Compound; System; Method; Stockholder spin population of the nitrosyl ligand; Hirshfeld spin on the P(CH3)3 fragment
gaseous Co(CO)(NO)(PMe3)⁻; doublet, anion of: carbonyl(nitrosyl)(trimethylphosphine)cobalt; ωB97X-D3(BJ); 1.32; 0.09